Calculated properties

## oxygen interstitial near the heterointerface of an amorphous Al2O3 film on amorphous InGaZn4O7, 0.3 Å into the amorphous Al2O3 from interface 2, bonded to 1 Al + 1 O at charge 0, bonded to 2 Al + 1 Ga at charge -2
HSE06 hybrid DFT results
remark: one site in one model; not converged with the cell's size; this method missed its lab check
transition level above valence band of amorphous InGaZn4O7 (0/-2): 1.65 eV
transition level below conduction band of amorphous InGaZn4O7 (0/-2): 0.82 eV
transition level above valence band of amorphous Al2O3 (0/-2): 1.74 eV
transition level below conduction band of amorphous Al2O3 (0/-2): 3.70 eV

## O vacancy near the amorphous HfO2/amorphous InGaZn4O7 interface, a-InGaZn4O7 side, 0.6 Å from interface 1, local coordination 1 Ga + 1 Hf + 1 Zn
HISS results
remark: one site in one model; a metastable level in HSE06; the glass itself may hold the carrier; not converged with the cell's size; the same calculation in HSE06 missed its lab check
transition level above valence band of amorphous InGaZn4O7 (+1/0): 3.15 eV